DFT results

[DFT (r2SCAN)] ZrRh5Si (P4/mmm): CIELAB lightness L* = 77, CIELAB a* (+ red, − green) = 3, CIELAB b* = -4, C* (CIELAB color) = 5
[DFT (r2SCAN)] SrAu10Ge2 (Fmmm): CIELAB lightness L* = 87, CIELAB a* (+ red, − green) = -1, CIELAB b* = 9, C* (CIELAB color) = 9